Simulation summary

r²SCAN gives the recoil ejection of F from the surface of Si(100)-(2×1), with one H on each dimer atom, then modified (added HF: 2.5 per nm²) (kick along the outward normal to the F atom, which has 1 F-Si bond to the surface and is outermost, 1.18 nm² cell at 0 K) (remark: Bader's method divides the host's own bonds unreliably) an average net atomic charge (Bader) per Si atom bonded to it before the recoil is applied of 2.13 e.